rhombohedral NiAg (R-3m), +1.5% [0001] uniaxial strain by PBEsol -> average transverse strain -0.368 %
orthorhombic ordered Mg0.25Zn0.5Hg0.25Se (Pmm2), (001) plane strained biaxially by -0.5% by PBE -> lowest Γ-point phonon frequency excluding acoustic modes (imaginary reported as negative) 28.54 cm-1
filled skutterudite LaFe4P12, -2.4% [111] uniaxial strain by TPSS -> mean density of states in a window of roughly ±0.4 eV centred on E_F 0.293 states/eV per atom
tetragonal KNb4O5F (P4/mmm) by WC -> mean density of states in a window of roughly ±0.4 eV centred on E_F 0.238 states/eV per atom
α-BeCl2 by LDA -> reciprocal of the direction-averaged inverse hole effective mass 3.080 m_e
monoclinic LiAgCSe3 (Cc), at a pressure of 6 GPa by HSE06+D3(BJ) -> calculated minimum vertical band gap 1.990 eV
cubic ordered K1.5Na0.5O (Pn-3m), at a pressure of 4 GPa by r2SCAN -> lattice constant a 6.025 Å, calculated density 2.616 g/cc, average nearest-neighbor distance 2.609 Å, average distance from the Na site to its 4 nearest neighbors 2.609 Å
hexagonal ordered Hf0.5Zr0.5N (P-6m2), (0001) plane strained biaxially by +3% by r2SCAN -> mean density of states in a window of roughly ±0.4 eV centred on E_F 0.225 states/eV per atom
monoclinic AuCr2GaO4 (C2/m) by MACE-MPA-0 (machine-learned potential) (remark: not the ground state) -> lowest Γ-point phonon frequency excluding acoustic modes (imaginary reported as negative) -65.19 cm-1
cubic LiPdGa2 (Fm-3m), (001) plane strained biaxially by +1.6% by PBEsol -> mean density of states in a window of roughly ±0.2 eV centred on E_F 0.235 states/eV per atom, average band velocity magnitude at E_F 10.33 10⁵ m/s, energy difference ΔE with respect to the unstrained lattice 1.826 meV/atom, mean in-plane stress (negative in compression) 1.324 GPa
monoclinic PtCo3Ge2Si2 (Pm), at a pressure of 3 GPa by LDA -> calculated E_g 0.0 eV
monoclinic ordered In0.5Al0.5As0.5Sb0.25P0.25 (Pm) by GW (G0W0@PBEsol) -> calculated E_g 0.8 eV